First-principles data

Crystal, Case, Functional, Remark, Result
bare NiAl(110), "surface Ni atom (bonded to 6 Al and 3 Ni, and to O of the adsorbate; 0.2 Å below the adsorbate-free surface's top heavy atom; one of 2 alike) beside intact adsorbed O3, coverage 1.08 per nm²", r2SCAN ΔSCF on r2SCAN+rVV10 geometries, "its lab check passed, but had no case like this; at best metastable, as a reacted form is lower", "core-level Ni 2p3/2 binding energy (from the Fermi level, calibrated to one measured line) 852.48 eV; core-level Ni 2p3/2 binding-energy shift (relative to the substrate's own line) -0.39 eV; initial-state part of the Ni 2p3/2 shift (relative to the substrate's own line) -0.31 eV; final-state (screening) part of the Ni 2p3/2 shift (relative to the substrate's own line) -0.08 eV"
"clean (010)-oriented NiSi surface (Pnma convention, b shorter than a and c)", "surface Ni atom (bonded to H and 4 Si, and to Al of the adsorbate; 0.2 Å above the adsorbate-free surface's top heavy atom) beside intact adsorbed AlH3(NMe3), adsorbed at a surface density of 0.89 × 10¹⁴ per cm²", PBEsol ΔSCF on r2SCAN+rVV10 geometries, "its lab check passed, but had no case like this; the thin slab distorts; the surface is metastable, as it has a lower form; its calibration, in a metal, may not carry over; at best metastable, as a reacted form is lower", "core-level Ni 2p3/2 binding energy (from the Fermi level, calibrated to one measured line) 853.40 eV"